Task: estimate the optPBE-vdW result for Rh4MgGe6 [I-42m].
Answer: electronic density of states near the Fermi level (within about 0.4 eV) 0.242 states/eV per atom

Q: What does r²SCAN give for Ga4In3PAs6 [R3m]?
A: The a-axis length is 4.118 angstrom and the cell length c is 70.96 angstrom.